Computed values

With PBEsol on r2SCAN+rVV10 geometries, we obtain for a freestanding (010)-oriented ZrO$_2$ thin film 6 cation layers thick, cut from the ferroelectric orthorhombic Pca2_1 phase (polar axis c, 2×1 cell, bare, doped with 2 Gd for Zr and 1 O vacancy per 54 Å² cell, dopants in the outermost cation layer) (remark: the same calculation in r2SCAN+rVV10 missed its lab check; the doped film is only metastable with the dopants in the middle; includes a rearrangement of a face with the dopants in the middle) an E$_{seg}$ relative to the slab center (negative favors segregation) of 0.186 eV per Gd.
Calculations on an unsupported (110) slab of rutile TiO$_2$ (space group P42/mnm) containing 6 cation layers (2×1 cell, bare, doped with 2 Gd for Ti and 1 O vacancy per 38 Å² cell, dopants in the outermost cation layer) with r2SCAN+rVV10 (remark: this method missed its lab check; includes a lasting rearrangement of the host) yield an E$_{seg}$ relative to the slab center (negative favors segregation) of -0.492 eV per Gd.